- aqueous hydrolysis of the Si–H bond of Si(OSiH<sub>3</sub>)(SiH<sub>3</sub>)<sub>2</sub>–H with the help of H<sub>3</sub>PO<sub>4</sub> (Si native oxide model cluster), with 3 extra explicit water molecules and 1 M etchant, via an associative route: ωB97M-V/C-PCM//B3LYP-D4 (remark: this method missed its lab check) ΔG<sub>RC</sub> relative to isolated reactants (T = 25 °C) 32.2 kJ/mol, ΔG‡(TS1) vs. separated reactants (Si–O formation, 25 °C) 90.9 kJ/mol, G(first intermediate, adduct) − G(separated reactants) at 25 °C 85.2 kJ/mol, ΔG of the second intermediate vs. separated reactants (adduct, 25 °C) 104.1 kJ/mol, Gibbs energy of the third transition state relative to the separated reactants (Si-H breaks and 2 H transfers, 25 °C) 115.3 kJ/mol, ΔG<sub>PC</sub> relative to isolated reactants (T = 25 °C) -45.6 kJ/mol
- the aqueous cleavage of the Sn-N bond of SnF3-NHSn(OH)3 (a cluster model of the oxidised surface of a nitride of Sn) by H3PO4, 3 further explicit waters, etchant at 1 mol/L, a path on which the metal first binds the new group: LC-ωPBE-D3(BJ)/SMD//B3LYP-D4 (remark: this method missed its lab check; includes the metal's uptake of water; the metal may hold too few waters; forms with a further bridge, which can be much lower, were left out) ΔG<sub>RC</sub> relative to isolated reactants (T = 25 °C) -167.3 kJ/mol, ΔG‡(TS1) vs. separated reactants (Sn–O formation, 25 °C) -139.3 kJ/mol, free energy at 25 °C of the intermediate with the bond unbroken and a new non-aqua ligand on the metal centre, relative to the isolated reactants -186.3 kJ/mol, G<sub>rel</sub>(TS2) at 25 °C (Sn–N bond rupture, isolated reactants = 0) -88.2 kJ/mol, ΔG<sub>PC</sub> relative to isolated reactants (T = 25 °C) -202.8 kJ/mol
- aqueous-phase In–O bond scission in the In<sub>2</sub>O<sub>3</sub> cluster model In(OH)<sub>2</sub>(H<sub>2</sub>O)-OIn(OH)<sub>2</sub>(H<sub>2</sub>O) by CH3COOH, 3 additional explicit waters, etchant concentration 1 mol/L, via initial coordination of the entering group to the metal: ωB97M-V/SMD//B3LYP-D4 (remark: this method missed its lab check; includes the metal's uptake of water; the metal may hold too few waters; forms with a further bridge, which can be much lower, were left out) ΔG<sub>RC</sub> relative to isolated reactants (T = 25 °C) -72.9 kJ/mol, ΔG‡(TS1) vs. separated reactants (In–O formation, 25 °C) -54.6 kJ/mol, ΔG(INT1) at 25 °C relative to separated reactants (scissile bond intact, incoming non-water ligand coordinated to the metal) -88.7 kJ/mol, Gibbs energy of the In–O bond-forming transition state (TS2) at 25 °C measured from the reactants at infinite separation -76.7 kJ/mol, Gibbs energy of the 2nd intermediate with respect to the infinitely separated reactants at 25 °C (bond retained, new group other than water coordinated to the metal) -96.4 kJ/mol, G<sub>rel</sub> of the 3rd TS (In-O bond-breaking step, T = 25 °C, zero at isolated reactants) -58.6 kJ/mol
- H<sub>3</sub>PO<sub>4</sub>-assisted hydrolysis of the Si–N bond in the SiCN cluster model SiF<sub>3</sub>-NHCH<sub>3</sub> in aqueous solution, with 3 extra explicit water molecules and 1 M etchant, via an associative route: ωB97M-V/C-PCM//B3LYP-D4 (remark: this method missed its lab check) ΔG<sub>RC</sub> relative to isolated reactants (T = 25 °C) 29.6 kJ/mol, G(first intermediate, adduct) − G(separated reactants) at 25 °C 9.4 kJ/mol, Gibbs free energy change from the isolated reactants to the second transition state (involving 2 H transfers) at 25 °C 32.7 kJ/mol, ΔG of the second intermediate vs. separated reactants (adduct, 25 °C) -44.4 kJ/mol, free energy of the Si–O bond-forming transition state TS3 relative to the isolated reactants at 25 °C -24.8 kJ/mol, Int3 adduct free energy vs. free reactants (25 °C) -58.0 kJ/mol
- aqueous Si(OH)<sub>3</sub>-Ge(GeH<sub>3</sub>)<sub>3</sub> + OH⁻ reaction (Si–Ge cleavage, SiGe cluster model), with 3 extra explicit water molecules and 1 M etchant, via an associative route: LC-ωPBE-D3(BJ)/SMD//B3LYP-D4 (remark: this method missed its lab check) ΔG<sub>RC</sub> relative to isolated reactants (T = 25 °C) -10.6 kJ/mol, ΔG‡(TS1) vs. separated reactants (Si–O formation, 25 °C) 42.8 kJ/mol, G(first intermediate, adduct) − G(separated reactants) at 25 °C 13.7 kJ/mol, relative Gibbs energy ΔG of INT2 (bond cleaved, incoming group bound to the central atom, 25 °C, separated reactants as zero) -34.5 kJ/mol, relative Gibbs energy of the third transition state (hydrogen transfer, 25 °C, separated reactants = 0) -22.3 kJ/mol, ΔG<sub>PC</sub> relative to isolated reactants (T = 25 °C) -92.3 kJ/mol
- splitting of the germanium model compound Ge(GeH<sub>3</sub>)(OH)<sub>2</sub>-GeH<sub>3</sub> at the Ge-Ge bond by the OH⁻ anion in water, +1 explicit H2O, [etchant] = 1 M, associative route: r2SCAN-D4/SMD//B3LYP-D4 (remark: this method missed its lab check; with so few waters the separated reactants lie too high, so the etchant seems too reactive) ΔG<sub>RC</sub> relative to isolated reactants (T = 25 °C) -18.4 kJ/mol, free energy of TS1 (Ge–O formation with H transfer) relative to the isolated reactants at 25 °C 7.8 kJ/mol, G(first intermediate, adduct) − G(separated reactants) at 25 °C 3.1 kJ/mol, Gibbs free energy ΔG at 25 °C of the second transition state, in which the Ge–Ge bond breaks, referenced to infinitely separated reactants 23.9 kJ/mol, relative Gibbs energy ΔG of INT2 (bond cleaved, incoming group bound to the central atom, 25 °C, separated reactants as zero) 16.1 kJ/mol, relative Gibbs energy of the third transition state (hydrogen transfer, 25 °C, separated reactants = 0) 32.2 kJ/mol
- the aqueous cleavage of the Si-Si bond of SiH2(SiH3)-SiH3 (a cluster model of silicon) by HF, 1 further explicit water, etchant at 1 mol/L, associative path: ωB97M-V/C-PCM//B3LYP-D4 (remark: this method missed its lab check) ΔG<sub>RC</sub> relative to isolated reactants (T = 25 °C) 28.5 kJ/mol, free energy of TS1 (Si–F formation with H transfer) relative to the isolated reactants at 25 °C 176.1 kJ/mol, Gibbs free energy of TS2 (Si–Si cleavage and H transfer) relative to the separated reactants at 25 °C 175.4 kJ/mol, ΔG<sub>PC</sub> relative to isolated reactants (T = 25 °C) -57.5 kJ/mol
- aqueous oxidation of the Si-Sb bond of SiH2(OH)-SbH2 (a cluster model of antimony-doped silicon) by H2SO5, 1 mol dm⁻³ preassociated etchant, 3 further water molecules treated explicitly, oxidation in one elementary step: r2SCAN-D4/SMD//B3LYP-D4 (remark: this method missed its lab check) ΔG<sub>RC</sub> relative to isolated reactants (T = 25 °C) 13.9 kJ/mol, free-energy barrier relative to infinitely separated reactants, Si-O forms, Sb-O forms, Si-Sb breaks, O-O breaks, 2 H transfers, 25 °C 53.3 kJ/mol, ΔG<sub>PC</sub> relative to isolated reactants (T = 25 °C) -418.9 kJ/mol
- aqueous cleavage of the Sn-O bond of Sn(OH)3-OZn(OH)(H2O)2 (a cluster model of an oxide of In, Ga, Zn or Sn, such as IGZO or ITO) by oxalic acid, 3 additional explicit waters, etchant concentration 1 mol/L, via initial coordination of the entering group to the metal: LC-ωPBE-D3(BJ)/SMD//B3LYP-D4 (remark: this method missed its lab check; includes the metal's uptake of water; the metal may hold too few waters; forms with a further bridge, which can be much lower, were left out) ΔG<sub>RC</sub> relative to isolated reactants (T = 25 °C) -126.0 kJ/mol, ΔG‡(TS1) vs. separated reactants (Sn–O formation, 25 °C) -116.5 kJ/mol, ΔG(INT1) at 25 °C relative to separated reactants (scissile bond intact, incoming non-water ligand coordinated to the metal) -145.1 kJ/mol, Gibbs energy of the Sn–O bond-forming transition state (TS2) at 25 °C measured from the reactants at infinite separation -123.6 kJ/mol, Gibbs energy of the 2nd intermediate with respect to the infinitely separated reactants at 25 °C (bond retained, new group other than water coordinated to the metal) -187.9 kJ/mol, Gibbs energy of the third transition state relative to the separated reactants (Sn-O forms, Sn-O breaks and H transfer, 25 °C) -101.9 kJ/mol
- aqueous cleavage of the Si-O bond of Si-OH at a corner of the cube Si8O12, whose other corners bear H (a cluster model of SiO2) by H3PO4, with 3 extra explicit water molecules and 1 M etchant, via an associative route: ωB97M-V/C-PCM//B3LYP-D4 (remark: this method missed its lab check) ΔG<sub>RC</sub> relative to isolated reactants (T = 25 °C) 13.7 kJ/mol, ΔG‡(TS1) vs. separated reactants (Si–O formation, 25 °C) 59.8 kJ/mol, G(first intermediate, adduct) − G(separated reactants) at 25 °C 55.1 kJ/mol, ΔG of the second intermediate vs. separated reactants (adduct, 25 °C) 68.3 kJ/mol, G<sub>rel</sub> of the 3rd TS (Si-O bond-breaking step, T = 25 °C, zero at isolated reactants) 67.2 kJ/mol, ΔG<sub>PC</sub> relative to isolated reactants (T = 25 °C) 17.5 kJ/mol
- OH⁻-mediated Si–O bond breaking with N(CH<sub>3</sub>)<sub>4</sub>⁺ participation in the SiO<sub>2</sub> model compound Si(OH)F<sub>2</sub>-OSi(OH)<sub>3</sub> in water, 1 M pre-complexed etchant, +3 explicit H2O, associative route: r2SCAN-D4/SMD//B3LYP-D4 (remark: this method missed its lab check) ΔG<sub>RC</sub> relative to isolated reactants (T = 25 °C) -63.8 kJ/mol, G(first intermediate, adduct) − G(separated reactants) at 25 °C -21.1 kJ/mol, Gibbs free energy change from the isolated reactants to the second transition state (involving 2 H transfers) at 25 °C -29.0 kJ/mol, ΔG of the second intermediate vs. separated reactants (adduct, 25 °C) -84.2 kJ/mol, G<sub>rel</sub> of the 3rd TS (Si-O bond-breaking step, T = 25 °C, zero at isolated reactants) -19.3 kJ/mol, ΔG<sub>PC</sub> relative to isolated reactants (T = 25 °C) -45.3 kJ/mol
- the aqueous cleavage of the Si-Si bond of SiF3-SiH2OH (a cluster model of silicon) by OH⁻, 3 further explicit waters, etchant at 1 mol/L, associative path: LC-ωPBE-D3(BJ)/SMD//B3LYP-D4 (remark: this method missed its lab check) ΔG<sub>RC</sub> relative to isolated reactants (T = 25 °C) -21.4 kJ/mol, free energy of TS1 (Si–O formation with H transfer) relative to the isolated reactants at 25 °C -9.4 kJ/mol, G(first intermediate, adduct) − G(separated reactants) at 25 °C -75.6 kJ/mol, Gibbs energy of the second transition state relative to the separated reactants (Si-O forms, Si-Si breaks and H transfer, 25 °C) 37.0 kJ/mol, relative Gibbs energy ΔG of INT2 (bond cleaved, incoming group bound to the central atom, 25 °C, separated reactants as zero) -2.0 kJ/mol, free energy of the third transition state (3 hydrogen transfers) relative to the isolated reactants at 25 °C 11.4 kJ/mol
- cleavage of the Ge-Ge linkage in Ge(OGeH<sub>3</sub>)(GeH<sub>3</sub>)<sub>2</sub>-GeH<sub>3</sub>, a cluster model of Ge beneath its native oxide, by aqueous OH⁻, 3 extra explicit H2O, [etchant] = 1 M, direct route, no adduct: ωB97M-V/SMD//B3LYP-D4 (remark: this method missed its lab check) ΔG<sub>RC</sub> relative to isolated reactants (T = 25 °C) 29.9 kJ/mol, free energy of the hydrogen-transfer transition state TS2 with respect to the isolated reactants at 25 °C 82.7 kJ/mol, ΔG<sub>PC</sub> relative to isolated reactants (T = 25 °C) 17.8 kJ/mol
- wet-chemical Ge-Si bond oxidation in SiGe (Ge(SiH<sub>3</sub>)<sub>2</sub>(OH)-SiH<sub>3</sub> cluster) by aqueous H<sub>2</sub>O<sub>2</sub> containing HCl, stepwise oxidation by 1 molar preassociated etchant with 3 added explicit waters: PBE0-D3(BJ)/SMD//B3LYP-D4 (remark: this method missed its lab check) ΔG<sub>RC</sub> relative to isolated reactants (T = 25 °C) 4.9 kJ/mol, free energy of TS1 (Si–O formation with H transfer) relative to the isolated reactants at 25 °C 71.0 kJ/mol, IM1 Gibbs energy minus the sum of the isolated reactant Gibbs energies (bond unbroken, T = 25 °C) 59.0 kJ/mol, G<sub>rel</sub>(TS2) at 25 °C (Ge–Si bond rupture, isolated reactants = 0) 80.4 kJ/mol, G<sub>rel</sub> of Int2 (bond cleaved without replacement, T = 25 °C, isolated reactants as zero) 51.8 kJ/mol, Gibbs energy of the third transition state relative to the separated reactants (Ge-O forms, O-O breaks and 2 H transfers, 25 °C) 81.2 kJ/mol
- Y–O bond cleavage in YF<sub>2</sub>(H<sub>2</sub>O)-OY(OH)<sub>2</sub>(H<sub>2</sub>O) (a cluster model of Y<sub>2</sub>O<sub>3</sub>) by H<sub>3</sub>PO<sub>4</sub> in aqueous solution, 3 additional explicit waters, etchant concentration 1 mol/L, via initial coordination of the entering group to the metal: ωB97M-V/C-PCM//B3LYP-D4 (remark: this method missed its lab check; includes the metal's uptake of water; the metal may hold too few waters; forms with a further bridge, which can be much lower, were left out) ΔG<sub>RC</sub> relative to isolated reactants (T = 25 °C) -172.5 kJ/mol, ΔG‡(TS1) vs. separated reactants (Y–O formation, 25 °C) -174.0 kJ/mol, ΔG(INT1) at 25 °C relative to separated reactants (scissile bond intact, incoming non-water ligand coordinated to the metal) -227.0 kJ/mol, Gibbs energy of the Y–O bond-forming transition state (TS2) at 25 °C measured from the reactants at infinite separation -218.3 kJ/mol, Gibbs energy of the 2nd intermediate with respect to the infinitely separated reactants at 25 °C (bond retained, new group other than water coordinated to the metal) -242.4 kJ/mol, ΔG<sub>PC</sub> relative to isolated reactants (T = 25 °C) -178.7 kJ/mol
- aqueous cleavage of the Ge-Si bond of Ge(OH)-Si at a corner of a ten-atom cage cut from silicon and capped with H, as on a (111) face, with Si elsewhere (a cluster model of SiGe) by F⁻, 3 extra explicit H2O, [etchant] = 1 M, direct route, no adduct: ωB97M-V/C-PCM//B3LYP-D4 (remark: this method missed its lab check) ΔG<sub>RC</sub> relative to isolated reactants (T = 25 °C) 25.4 kJ/mol, Gibbs free energy of the transition state (Ge–F formation, Ge–Si cleavage and H transfer) relative to the separated reactants at 25 °C 145.4 kJ/mol, ΔG<sub>PC</sub> relative to isolated reactants (T = 25 °C) 34.0 kJ/mol
- the aqueous cleavage of the Si-O bond of Si(OH)3-OB(OH)3⁻ (a cluster model of borosilicate glass) by HF with HCl, 3 further explicit waters, etchant at 1 mol/L, its parts already together, associative path: LC-ωPBE-D3(BJ)/SMD//B3LYP-D4 (remark: this method missed its lab check) ΔG<sub>RC</sub> relative to isolated reactants (T = 25 °C) -27.4 kJ/mol, ΔG‡(TS1) vs. separated reactants (Si–F formation, 25 °C) 18.3 kJ/mol, G(first intermediate, adduct) − G(separated reactants) at 25 °C 0.5 kJ/mol, ΔG of the second intermediate vs. separated reactants (adduct, 25 °C) -11.0 kJ/mol, relative Gibbs energy of the third transition state (hydrogen transfer, 25 °C, separated reactants = 0) 9.4 kJ/mol, Int3 adduct free energy vs. free reactants (25 °C) -3.5 kJ/mol
- aqueous oxidation of the Ge-Si bond of GeH2-Si on an edge of a ten-atom cage cut from silicon and capped with H, as on a (100) face, with Si elsewhere (a cluster model of SiGe) by peracetic acid, with 3 extra water molecules treated explicitly, 1 mol L⁻¹ etchant, oxidation via a multistep mechanism: ωB97M-V/C-PCM//B3LYP-D4 (remark: this method missed its lab check) ΔG<sub>RC</sub> relative to isolated reactants (T = 25 °C) 36.2 kJ/mol, ΔG‡(TS1) vs. separated reactants (Si–O formation, 25 °C) 114.7 kJ/mol, G(intermediate) − G(separated reactants) with the bond still intact at 25 °C 112.3 kJ/mol, Gibbs energy of the second transition state relative to the separated reactants (Ge-O forms, Ge-Si breaks, O-O breaks and H transfer, 25 °C) 126.1 kJ/mol, ΔG<sub>PC</sub> relative to isolated reactants (T = 25 °C) -365.3 kJ/mol
- HfF<sub>3</sub>-NH<sub>2</sub> + H<sub>2</sub>O<sub>2</sub> reaction (aq, Hf–N cleavage, O–O retained, cluster model of oxidized Hf nitride surface), 3 additional explicit waters, etchant concentration 1 mol/L, via initial coordination of the entering group to the metal: r2SCAN-D4/SMD//B3LYP-D4 (remark: this method missed its lab check; includes the metal's uptake of water; the metal may hold too few waters) ΔG<sub>RC</sub> relative to isolated reactants (T = 25 °C) -151.9 kJ/mol, ΔG‡(TS1) vs. separated reactants (Hf–O formation, 25 °C) -130.4 kJ/mol, ΔG(INT1) at 25 °C relative to separated reactants (scissile bond intact, incoming non-water ligand coordinated to the metal) -141.8 kJ/mol, Gibbs free energy change from the isolated reactants to the second transition state (involving 3 H transfers) at 25 °C -136.8 kJ/mol, Gibbs energy of the 2nd intermediate with respect to the infinitely separated reactants at 25 °C (bond retained, new group other than water coordinated to the metal) -170.4 kJ/mol, free energy of the third transition state (Hf-N bond breaking with hydrogen transfer) with respect to the isolated reactants at 25 °C -125.5 kJ/mol
- H<sub>2</sub>O<sub>2</sub>-induced Si–C bond oxidation in aqueous medium for a cluster mimicking low-k SiOC:H (Si(OH)F<sub>2</sub>-CH<sub>3</sub>), with 3 extra water molecules treated explicitly, 1 mol L⁻¹ etchant, oxidation via a multistep mechanism: r2SCAN-D4/SMD//B3LYP-D4 (remark: this method missed its lab check) ΔG<sub>RC</sub> relative to isolated reactants (T = 25 °C) 17.6 kJ/mol, Gibbs free energy of the intermediate (adduct) relative to the separated reactants at 25 °C 48.4 kJ/mol, free-energy barrier height of TS2 vs. free reactants (C–O made, Si–C and O–O broken, H transferred), 25 °C 87.9 kJ/mol, ΔG<sub>PC</sub> relative to isolated reactants (T = 25 °C) -315.3 kJ/mol
- OH⁻-mediated Si–O bond breaking with N(CH<sub>3</sub>)<sub>4</sub>⁺ participation in the SiO<sub>2</sub> model compound Si(OSiH<sub>3</sub>)<sub>3</sub>-OSiH<sub>3</sub> in water, 1 M pre-complexed etchant, +3 explicit H2O, associative route: LC-ωPBE-D3(BJ)/SMD//B3LYP-D4 (remark: this method missed its lab check) ΔG<sub>RC</sub> relative to isolated reactants (T = 25 °C) 29.0 kJ/mol, ΔG‡(TS1) vs. separated reactants (Si–O formation, 25 °C) 53.2 kJ/mol, Gibbs free energy of the intermediate (adduct) relative to the separated reactants at 25 °C -0.2 kJ/mol, G<sub>rel</sub>(TS2) at 25 °C (Si–O bond rupture, isolated reactants = 0) 30.3 kJ/mol, ΔG<sub>PC</sub> relative to isolated reactants (T = 25 °C) -19.4 kJ/mol
- the aqueous cleavage of the Si-Ge bond of SiH2(OH)-GeH3 (a cluster model of SiGe) by HF with H3O⁺, 3 further explicit waters, etchant at 1 mol/L, its parts already together, associative path: LC-ωPBE-D3(BJ)/SMD//B3LYP-D4 (remark: this method missed its lab check) ΔG<sub>RC</sub> relative to isolated reactants (T = 25 °C) 28.4 kJ/mol, free energy of TS1 (Si–F formation with H transfer) relative to the isolated reactants at 25 °C 74.6 kJ/mol, Gibbs free energy of the intermediate (adduct) relative to the separated reactants at 25 °C 75.2 kJ/mol, ΔG‡ of TS2 (Si–Ge scission with 2 H transfers, 25 °C) measured from the separated reactants 103.6 kJ/mol, ΔG<sub>PC</sub> relative to isolated reactants (T = 25 °C) -79.5 kJ/mol
- aqueous Ge(SiH<sub>3</sub>)(OH)<sub>2</sub>-SiH<sub>3</sub> + HF<sub>2</sub>⁻ reaction (Ge–Si cleavage, SiGe cluster model), with 6 extra explicit water molecules and 1 M etchant, via an associative route: LC-ωPBE-D3(BJ)/SMD//B3LYP-D4 (remark: this method missed its lab check) ΔG<sub>RC</sub> relative to isolated reactants (T = 25 °C) 15.4 kJ/mol, G(first intermediate, adduct) − G(separated reactants) at 25 °C 38.3 kJ/mol, G<sub>rel</sub>(TS2) at 25 °C (Ge–Si bond rupture, isolated reactants = 0) 148.2 kJ/mol, relative Gibbs energy ΔG of INT2 (bond cleaved, incoming group bound to the central atom, 25 °C, separated reactants as zero) 140.4 kJ/mol, free energy of the third transition state (2 hydrogen transfers) relative to the isolated reactants at 25 °C 145.7 kJ/mol, ΔG<sub>PC</sub> relative to isolated reactants (T = 25 °C) -0.5 kJ/mol
- aqueous In(OH)<sub>2</sub>(H<sub>2</sub>O)-NHIn(OH)<sub>2</sub>(H<sub>2</sub>O) + HF<sub>2</sub>⁻ reaction (In–N cleavage, InN cluster model), 3 additional explicit waters, etchant concentration 1 mol/L, via initial coordination of the entering group to the metal: LC-ωPBE-D3(BJ)/SMD//B3LYP-D4 (remark: this method missed its lab check; includes the metal's uptake of water; the metal may hold too few waters; forms with a further bridge, which can be much lower, were left out) ΔG<sub>RC</sub> relative to isolated reactants (T = 25 °C) -39.1 kJ/mol, Gibbs energy of the In–F bond-forming transition state (TS2) at 25 °C measured from the reactants at infinite separation -28.1 kJ/mol, G<sub>rel</sub> of the 3rd TS (In-N bond-breaking step, T = 25 °C, zero at isolated reactants) 5.4 kJ/mol